Relaxed structures from a DFT study of interstitial H in amorphous Ga-Sn-Zn oxide (Ga:Sn:Zn = 1:2:4)

They can include metastable forms and reference structures, such as a clean host or a free molecule. Learned potentials proposed many of the starting structures, and made any amorphous part.

A periodic cell (Ga10HO95Sn20Zn40, charge -1), relaxed in HSE06:
166
Lattice="12.6784 0 0 0 12.6784 0 0 0 12.6784" pbc="T T T"
Sn 7.166 7.126 0.008
O 8.938 10.359 0.082
O 6.143 1.822 0.23
O 2.784 9.129 0.193
O 12.482 9.539 0.191
O 8.61 5.642 0.332
O 5.572 5.942 0.419
Zn 2.725 0.459 0.548
Zn 11.631 12.517 0.741
Zn 5.109 11.035 0.84
O 8.368 0.55 0.924
Zn 8.472 3.757 0.894
O 10.647 7.645 0.904
O 10.352 2.596 0.963
Zn 3.083 3.603 0.95
Sn 12.388 2.985 1.18
O 0.917 6.551 1.182
Zn 8.759 11.433 1.645
O 7.835 7.893 1.784
Sn 12.452 8.202 1.759
O 12.49 1.19 2.046
Sn 6.819 1.387 2.148
O 1.434 3.641 2.051
O 11.663 4.571 2.079
Zn 9.333 6.623 2.07
O 6.054 12.195 2.069
Ga 4.927 5.848 2.153
Zn 3.119 8.958 2.179
O 4.227 4.18 2.342
O 10.63 11.994 2.319
O 2.701 0.275 2.468
O 7.628 3.185 2.48
O 4.189 10.493 2.53
Zn 9.977 1.241 2.641
O 4.087 7.38 2.674
O 1.294 8.902 2.809
Sn 0.665 5.347 2.938
O 11.166 9.227 3.058
Ga 1.052 0.462 3.182
O 5.107 1.534 3.217
O 6.301 6.096 3.341
O 11.956 6.859 3.279
O 8.258 10.541 3.272
Ga 7.776 8.784 3.366
Sn 4.529 12.231 3.448
O 9.133 5.347 3.456
O 8.12 0.729 3.724
Ga 4.316 3.09 3.848
Zn 10.628 4.245 3.777
H 1.217 2.662 3.944
Sn 11.285 10.93 3.993
O 10.459 2.337 4.224
O 2.119 5.907 4.176
O 0.435 11.733 4.202
Zn 5.102 7.427 4.324
Sn 7.442 4.913 4.42
Zn 1.642 7.783 4.374
O 1.049 1.868 4.479
O 9.05 8.028 4.576
O 12.448 4.485 4.661
O 6.487 8.696 4.691
O 5.801 3.789 4.787
Sn 11.04 7.805 4.808
Sn 7.923 11.667 4.927
O 5.954 11.868 4.923
O 10.019 12.01 5.051
Zn 8.727 1.942 5.157
O 3.374 12.395 5.154
Zn 2.906 1.708 5.408
Zn 1.998 11.026 5.372
Zn 11.988 2.391 5.467
O 2.261 9.162 5.509
O 11.335 9.642 5.644
O 8.352 3.691 5.825
O 0.147 7.393 5.798
Zn 2.941 5.424 5.917
O 10.556 6.162 6.024
O 4.293 6.854 6.033
O 7.373 6.217 6.061
Sn 7.75 8.265 6.267
O 8.246 10.221 6.281
Zn 5.168 2.985 6.372
Sn 12.398 5.461 6.494
O 8.394 0.561 6.649
Zn 5.015 11.849 6.59
Zn 3.651 8.527 6.713
O 11.671 0.877 6.803
Ga 10.136 12.531 6.834
Zn 0.747 8.941 6.973
O 12.394 3.461 7.089
O 3.506 3.862 7.071
O 2.162 1.447 7.249
O 1.535 5.567 7.335
Zn 5.72 6.336 7.275
O 5.191 1.343 7.431
Zn 10.359 9.539 7.42
O 4.271 10.213 7.434
O 1.431 10.998 7.363
Zn 0.773 0.092 7.543
Ga 7.786 4.092 7.514
Zn 1.668 3.452 7.696
O 5.953 4.418 7.659
O 9.107 8.065 7.836
Zn 9.755 6.236 7.856
O 6.418 8.106 7.869
O 6.348 11.729 8.049
O 10.327 11.343 8.168
O 2.345 8.424 8.294
Ga 3.591 1.179 8.427
O 12.084 9.102 8.381
Sn 7.026 0.779 8.549
Zn 11.841 1.954 8.461
O 11.601 5.848 8.506
O 7.737 2.596 8.621
Zn 5.956 9.931 8.652
Ga 4.485 4.043 8.767
O 8.473 5.171 8.83
Sn 2.776 10.377 8.832
Zn 2.258 6.581 8.966
O 4.006 5.739 9.234
O 12.659 0.265 9.318
O 3.375 12.287 9.294
Zn 12.124 10.886 9.396
O 0.995 3.426 9.541
Zn 12.19 7.636 9.548
Zn 7.713 7.876 9.534
O 3.631 2.608 9.588
O 10.884 3.013 9.687
Zn 9.17 11.168 9.762
O 7.58 9.9 9.884
Sn 12.206 4.647 9.987
O 8.381 0.24 10.091
Zn 7.632 3.909 10.186
O 4.371 9.917 10.167
O 5.866 0.942 10.331
O 1.317 10.372 10.271
O 0.829 6.25 10.39
O 5.664 4.009 10.563
O 10.722 10.44 10.683
Zn 4.725 11.935 10.741
O 6.476 6.749 10.777
Zn 2.163 3.136 11.043
O 10.951 7.488 10.954
Zn 0.172 0.73 11.122
Sn 4.75 5.722 11.165
O 3.496 7.253 11.341
Zn 4.909 2.352 11.42
Sn 10.418 2.497 11.569
O 8.436 2.813 11.638
O 8.474 8.179 11.581
O 11.207 4.506 11.721
Ga 4.233 8.862 11.679
Ga 7.398 9.947 11.734
O 10.961 0.615 11.767
Sn 7.395 0.704 11.801
O 0.293 2.547 12.019
O 3.048 4.748 11.976
Sn 10.376 9.069 12.039
O 6.419 11.552 11.973
Zn 10.355 6.14 12.185
Zn 1.849 6.39 12.154
Sn 1.566 10.505 12.211
O 3.507 11.604 12.319
O 3.195 2.096 12.388
O 5.913 8.957 12.524
O 0.835 12.28 12.661

A periodic cell (Ga10HO95Sn20Zn40, charge -1), relaxed in r2SCAN:
166
Lattice="12.6784 0 0 0 12.6784 0 0 0 12.6784" pbc="T T T"
O 8.933 10.368 0.068
O 5.964 1.527 0.253
O 2.867 9.183 0.282
O 12.56 9.557 0.251
O 8.679 5.643 0.357
O 5.611 5.926 0.406
Zn 5.08 11.887 0.429
Zn 2.5 0.591 0.638
Zn 11.578 12.505 0.757
Zn 3.103 3.648 0.901
O 10.72 7.646 0.899
O 8.295 0.547 0.966
O 10.24 2.689 1.004
Sn 12.353 3.017 1.171
O 0.992 6.559 1.211
Zn 8.753 3.998 1.421
Zn 8.679 11.405 1.647
O 7.921 7.902 1.762
Sn 12.524 8.19 1.787
O 1.441 3.669 1.93
O 12.341 1.242 2.092
O 11.655 4.578 2.137
Ga 4.956 5.815 2.124
Zn 9.451 6.706 2.102
O 5.841 12.07 2.13
Sn 6.747 1.321 2.19
Zn 3.264 8.93 2.163
O 4.227 4.164 2.315
O 10.52 11.975 2.301
O 2.582 0.363 2.546
Zn 10.031 1.241 2.642
O 7.47 3.196 2.599
O 4.139 7.351 2.684
O 1.378 8.848 2.911
Sn 0.717 5.282 2.966
O 11.152 9.161 3.053
O 3.639 10.476 3.247
Ga 0.931 0.602 3.307
O 5.069 1.547 3.29
O 9.119 5.199 3.251
O 6.362 6.088 3.278
O 12.027 6.839 3.309
Ga 7.738 8.724 3.35
O 8.23 10.491 3.304
Sn 4.381 12.284 3.593
O 8.049 0.663 3.736
Ga 4.146 3.093 3.857
Zn 10.659 4.266 3.893
O 0.341 11.588 3.898
Sn 11.16 10.893 3.958
Zn 1.919 10.475 4.117
O 10.414 2.326 4.24
O 2.191 5.841 4.205
Sn 7.369 4.71 4.26
Zn 5.106 7.286 4.368
Zn 1.706 7.663 4.496
O 9.067 7.967 4.542
O 12.47 4.478 4.697
O 6.493 8.566 4.693
O 0.913 1.588 4.795
O 5.579 3.914 4.798
Sn 11.073 7.773 4.83
Sn 7.821 11.596 4.968
O 5.887 11.877 5.013
O 9.905 11.924 5.105
Zn 8.713 1.858 5.157
O 3.355 12.51 5.349
Zn 2.727 1.756 5.401
Zn 12.018 2.396 5.45
O 2.162 9.197 5.559
O 11.287 9.627 5.649
O 8.256 3.598 5.722
Zn 2.982 5.347 5.948
O 0.152 7.376 5.863
O 7.418 6.014 6.047
O 10.549 6.087 6.005
O 4.252 6.88 6.072
Sn 7.795 8.044 6.22
Zn 5.146 2.997 6.368
O 7.906 10.143 6.426
Sn 12.416 5.436 6.536
Zn 3.686 8.63 6.647
H 2.169 11.203 6.647
Zn 4.855 11.968 6.646
O 8.337 0.505 6.687
O 11.568 0.883 6.846
Ga 10.095 12.485 6.874
Zn 0.808 8.964 6.991
O 12.354 3.454 7.138
O 3.492 3.837 7.125
Ga 7.744 4.373 7.341
O 5.217 1.408 7.444
O 2.133 1.49 7.356
O 1.565 5.564 7.364
O 1.58 11.107 7.421
Zn 0.712 0.19 7.475
Zn 5.499 6.376 7.511
Zn 10.46 9.472 7.481
O 4.382 10.208 7.462
Zn 1.645 3.43 7.724
O 5.909 4.463 7.669
O 9.197 8.04 7.751
Zn 9.843 6.227 7.912
O 6.503 8.01 7.856
Zn 6.533 10.006 8.071
O 10.32 11.265 8.164
O 2.407 8.449 8.302
O 6.221 11.871 8.304
Ga 3.594 1.191 8.446
O 7.847 2.777 8.448
O 12.198 9.167 8.415
Sn 7.136 0.948 8.465
Zn 11.722 1.976 8.466
O 11.658 5.903 8.538
Ga 4.492 4.02 8.807
O 8.41 5.339 8.811
Zn 2.294 6.598 8.95
Sn 2.942 10.333 8.968
O 4.083 5.806 9.172
O 12.619 0.251 9.304
O 3.512 12.281 9.301
Zn 7.74 7.782 9.535
Zn 12.198 10.925 9.463
O 3.626 2.597 9.639
O 1.006 3.453 9.569
Zn 12.333 7.692 9.583
O 10.865 3.088 9.71
O 7.695 9.866 9.8
Zn 9.23 11.199 9.799
O 8.486 0.295 9.984
Sn 12.235 4.682 10.035
Zn 7.603 3.94 10.067
Zn 5.286 11.816 10.134
O 6.02 1.127 10.265
O 4.421 9.962 10.315
O 1.376 10.381 10.31
O 0.896 6.286 10.408
O 5.645 3.996 10.555
O 10.799 10.519 10.744
O 6.553 6.681 10.76
O 11.044 7.535 10.944
Zn 0.059 0.747 11.108
Zn 2.138 3.115 11.056
Sn 4.781 5.739 11.161
Zn 4.865 2.296 11.399
O 3.547 7.296 11.373
O 8.345 2.762 11.515
O 8.56 8.146 11.55
Sn 10.334 2.578 11.591
Sn 7.496 0.821 11.726
Ga 7.431 9.919 11.665
O 10.852 0.678 11.819
O 11.221 4.549 11.779
Ga 4.316 8.894 11.785
O 6.52 11.605 11.777
O 3.063 4.774 11.926
O 0.238 2.539 12.006
Zn 10.352 6.199 12.145
Sn 10.427 9.099 12.055
Zn 1.905 6.421 12.178
Sn 1.627 10.581 12.269
O 3.152 2.117 12.393
O 3.341 11.76 12.421
O 6.043 8.891 12.493
Sn 7.229 7.101 12.677
O 0.714 12.321 12.657

A periodic cell (Ga10HO95Sn20Zn40, charge -1), relaxed in HSE06:
166
Lattice="12.6784 0 0 0 12.6784 0 0 0 12.6784" pbc="T T T"
Sn 7.217 7.105 0.003
O 8.934 10.358 0.07
O 5.993 1.557 0.25
O 2.865 9.196 0.276
O 12.574 9.556 0.252
O 8.665 5.655 0.368
O 5.614 5.925 0.405
Zn 5.087 11.839 0.433
Zn 2.506 0.586 0.636
Zn 11.589 12.521 0.764
Zn 3.086 3.643 0.92
O 10.715 7.668 0.901
O 8.284 0.545 0.957
O 10.249 2.698 1.008
Sn 12.346 3.019 1.199
O 0.969 6.571 1.22
Zn 8.748 3.999 1.425
Zn 8.701 11.415 1.639
O 7.896 7.898 1.766
Sn 12.518 8.204 1.787
O 1.42 3.69 1.939
O 12.356 1.247 2.098
O 11.65 4.582 2.146
Ga 4.954 5.808 2.117
Zn 9.43 6.711 2.097
O 5.836 12.084 2.126
Sn 6.75 1.321 2.178
Zn 3.252 8.93 2.159
O 4.221 4.164 2.324
O 10.533 11.985 2.314
O 2.59 0.376 2.549
O 7.475 3.184 2.604
Zn 10.027 1.241 2.669
O 4.144 7.351 2.659
O 1.37 8.854 2.908
Sn 0.699 5.298 2.966
O 11.163 9.179 3.05
O 3.643 10.493 3.226
Ga 0.941 0.601 3.311
O 5.08 1.541 3.275
O 9.104 5.199 3.258
O 6.348 6.065 3.279
O 12.022 6.858 3.311
Ga 7.748 8.745 3.339
O 8.218 10.508 3.295
Sn 4.388 12.29 3.586
O 8.054 0.668 3.73
Ga 4.172 3.086 3.857
Zn 10.652 4.279 3.908
O 0.347 11.59 3.9
Sn 11.176 10.897 3.957
Zn 1.939 10.478 4.126
O 2.165 5.853 4.197
O 10.416 2.335 4.255
Sn 7.367 4.709 4.259
Zn 5.115 7.311 4.333
Zn 1.674 7.674 4.493
O 9.083 7.98 4.523
O 12.467 4.494 4.7
O 6.512 8.569 4.678
O 0.914 1.589 4.79
O 5.612 3.885 4.804
Sn 11.077 7.777 4.831
Sn 7.824 11.609 4.95
O 5.896 11.889 4.999
O 9.908 11.909 5.098
Zn 8.71 1.865 5.163
O 3.358 12.489 5.331
Zn 2.726 1.735 5.404
Zn 12.027 2.394 5.458
O 2.166 9.194 5.566
O 11.295 9.625 5.63
O 8.272 3.619 5.722
Zn 2.967 5.363 5.945
O 0.138 7.378 5.872
O 7.389 6.045 6.029
O 10.557 6.088 5.988
O 4.256 6.885 6.039
Sn 7.823 8.073 6.194
Zn 5.12 2.986 6.375
O 7.896 10.159 6.394
Sn 12.41 5.436 6.534
Zn 4.855 11.957 6.633
O 8.339 0.503 6.683
Zn 3.68 8.617 6.669
H 2.172 11.179 6.663
O 11.565 0.873 6.853
Ga 10.092 12.477 6.865
Zn 0.822 8.952 7.006
O 12.356 3.461 7.139
O 3.494 3.858 7.132
Zn 5.643 6.329 7.295
O 2.143 1.491 7.37
Ga 7.759 4.298 7.363
O 1.55 5.569 7.357
O 1.591 11.101 7.439
Zn 0.725 0.187 7.499
O 5.218 1.39 7.451
Zn 10.493 9.479 7.472
O 4.381 10.204 7.471
Zn 1.647 3.435 7.738
O 5.924 4.438 7.67
O 9.224 8.049 7.687
O 6.53 8.008 7.824
Zn 9.829 6.233 7.894
Zn 6.536 10.003 8.045
O 10.306 11.264 8.157
O 2.411 8.452 8.318
O 6.225 11.861 8.305
O 12.208 9.165 8.426
Sn 7.128 0.922 8.476
Ga 3.604 1.195 8.459
Zn 11.714 1.968 8.463
O 7.847 2.733 8.461
O 11.646 5.89 8.533
Ga 4.492 4.044 8.807
O 8.427 5.292 8.786
Zn 2.293 6.588 8.958
Sn 2.948 10.333 8.974
O 4.043 5.776 9.232
O 12.619 0.247 9.315
O 3.518 12.275 9.293
Zn 7.66 7.803 9.548
Zn 12.203 10.915 9.485
O 3.639 2.608 9.635
O 1.003 3.466 9.585
Zn 12.308 7.68 9.59
O 10.881 3.072 9.723
O 7.68 9.856 9.809
Zn 9.229 11.188 9.795
O 8.461 0.272 9.993
Sn 12.223 4.678 10.025
Zn 7.604 3.915 10.078
Zn 5.29 11.808 10.132
O 6.022 1.12 10.269
O 4.409 9.959 10.322
O 1.393 10.387 10.318
O 0.872 6.278 10.41
O 5.653 4.005 10.567
O 6.538 6.686 10.777
O 10.791 10.506 10.753
O 11.018 7.547 10.947
Zn 0.05 0.757 11.12
Zn 2.161 3.148 11.053
Sn 4.773 5.735 11.17
Zn 4.872 2.304 11.404
O 3.552 7.288 11.406
O 8.377 2.739 11.507
Sn 10.361 2.586 11.605
O 8.544 8.147 11.568
Sn 7.495 0.823 11.727
O 11.189 4.566 11.743
Ga 7.428 9.917 11.675
O 10.85 0.687 11.83
Ga 4.31 8.888 11.786
O 6.523 11.607 11.781
O 0.187 2.562 12.028
O 3.064 4.779 11.955
Zn 10.334 6.208 12.147
Sn 10.411 9.095 12.057
Zn 1.893 6.418 12.181
Sn 1.629 10.581 12.269
O 3.144 2.123 12.394
O 3.339 11.749 12.437
O 6.035 8.894 12.492
O 0.721 12.315 12.653

A periodic cell (Ga10O95Sn20Zn40), relaxed in r2SCAN:
165
Lattice="12.6784 0 0 0 12.6784 0 0 0 12.6784" pbc="T T T"
Sn 7.244 7.111 0.03
O 8.95 10.295 0.067
O 0.738 12.335 0.057
O 5.907 1.29 0.241
O 12.484 9.6 0.276
O 8.656 5.618 0.41
O 2.909 9.264 0.364
Zn 5.057 11.886 0.418
O 5.6 5.996 0.479
Zn 2.518 0.606 0.602
Zn 11.582 12.495 0.803
O 8.311 0.369 0.887
O 10.641 7.678 0.933
Zn 3.074 3.698 0.972
O 10.194 2.643 1.079
Sn 12.311 3.029 1.216
O 0.885 6.606 1.194
Zn 8.65 3.915 1.377
Zn 8.853 11.289 1.661
Sn 12.421 8.24 1.821
O 1.395 3.748 1.906
O 7.835 7.81 1.884
Sn 6.83 1.05 2.109
O 12.332 1.25 2.139
Zn 9.437 6.666 2.144
O 7.118 3.079 2.179
O 11.584 4.591 2.157
Ga 4.913 6.071 2.174
O 5.791 11.942 2.156
O 4.237 4.358 2.335
Zn 3.107 9.135 2.312
O 10.595 11.961 2.38
O 2.631 0.398 2.517
O 4.204 7.62 2.724
Zn 10.157 1.198 2.809
Sn 0.643 5.358 2.942
O 1.241 8.938 2.911
Ga 5.508 3.361 3.14
O 11.065 9.212 3.126
O 5.129 1.565 3.216
Ga 0.985 0.638 3.301
O 9.033 5.11 3.287
O 11.862 6.85 3.305
O 8.183 10.529 3.306
Ga 7.731 8.76 3.424
O 6.2 6.014 3.523
O 3.578 10.543 3.503
Sn 4.38 12.34 3.594
O 8.1 0.762 3.738
Zn 10.67 4.279 3.941
O 2.154 6.018 4.05
Sn 11.289 10.913 4.064
O 0.43 11.71 4.126
O 10.402 2.366 4.337
Zn 5.014 7.463 4.468
Zn 1.589 7.805 4.465
O 0.998 1.853 4.614
O 8.975 7.897 4.629
O 12.479 4.542 4.703
Sn 7.57 5.134 4.666
O 6.172 3.637 4.808
O 6.457 8.671 4.773
Zn 2.132 10.872 4.795
Sn 11.013 7.779 4.888
Sn 7.869 11.673 4.965
O 5.916 11.996 5.025
O 9.961 12.004 5.083
Zn 8.662 2.031 5.234
O 3.33 12.565 5.356
Zn 12.065 2.374 5.487
Zn 2.61 1.703 5.573
Zn 2.897 5.315 5.697
O 2.101 9.186 5.652
O 11.305 9.621 5.723
O 0.126 7.347 5.884
O 8.525 3.823 5.965
O 10.51 6.09 6.043
O 3.281 3.469 6.111
O 4.187 6.808 6.097
Zn 5.131 2.981 6.259
O 7.327 6.226 6.307
Sn 7.695 8.289 6.373
O 8.127 10.257 6.375
Sn 12.414 5.427 6.567
O 8.338 0.588 6.686
Zn 4.885 11.831 6.652
O 11.642 0.873 6.84
Zn 3.533 8.505 6.765
Ga 10.122 12.537 6.865
Zn 0.672 9.054 7.021
O 12.352 3.45 7.147
O 1.662 5.416 7.326
O 5.184 1.418 7.428
O 2.039 1.462 7.486
Zn 5.455 6.387 7.541
Zn 10.363 9.492 7.527
O 4.239 10.16 7.483
Zn 0.716 0.044 7.567
Ga 7.73 4.242 7.571
O 5.817 4.394 7.588
Zn 1.681 3.42 7.699
O 1.256 10.931 7.694
Zn 9.79 6.225 7.918
O 9.098 8.042 7.872
O 6.37 8.068 7.964
O 10.323 11.31 8.15
O 6.119 11.793 8.305
Ga 3.587 1.166 8.442
O 2.343 8.352 8.393
O 12.045 9.028 8.445
Sn 7.059 0.852 8.455
Zn 11.805 1.955 8.506
O 11.624 5.843 8.545
O 7.679 2.72 8.63
Zn 5.964 9.861 8.653
O 8.397 5.294 8.942
Zn 2.307 6.489 8.943
Sn 2.753 10.333 8.945
Ga 4.822 3.948 9.057
O 4.131 5.688 9.21
O 3.405 12.283 9.325
O 12.565 0.27 9.368
Zn 12.224 10.862 9.381
O 3.617 2.682 9.511
O 0.983 3.411 9.579
Zn 12.346 7.612 9.605
Zn 7.772 7.767 9.582
O 10.828 3.029 9.74
Zn 9.197 11.136 9.741
O 7.632 9.832 9.847
O 8.425 0.227 9.938
Sn 12.187 4.623 10.055
O 4.407 9.919 10.232
Zn 5.094 11.893 10.248
O 5.944 1.102 10.274
Zn 7.723 3.931 10.274
O 0.897 6.197 10.401
O 1.323 10.284 10.413
O 5.704 3.977 10.743
O 10.77 10.468 10.668
O 6.533 6.654 10.801
Zn 2.166 3.178 11.028
O 11.102 7.464 11.016
Zn 0.037 0.684 11.159
Sn 4.751 5.787 11.247
O 3.503 7.334 11.402
Zn 4.879 2.249 11.515
O 8.576 8.089 11.547
Sn 10.376 2.502 11.65
O 8.361 2.664 11.612
Sn 7.491 0.718 11.683
Ga 7.427 9.905 11.698
O 11.174 4.513 11.806
Ga 4.295 8.932 11.801
O 6.476 11.55 11.753
O 10.81 0.584 11.868
O 0.124 2.502 12.044
O 3.057 4.807 11.975
Sn 10.453 9.077 12.012
Zn 10.362 6.173 12.226
Zn 1.832 6.439 12.184
Sn 1.595 10.575 12.328
O 3.347 11.795 12.326
O 3.136 2.187 12.401
O 6.035 8.879 12.493
